First-principles data

Crystal	Space group	Functional	Mean Bader basin volume (Bi) [Å³]	Mean Bader basin volume (V) [Å³]	Mean Bader basin volume (P) [Å³]	Mean Bader basin volume (O) [Å³]
Bi6VO8(PO4)2	#5	r²SCAN+U	18.1	7.1	2.9	13.6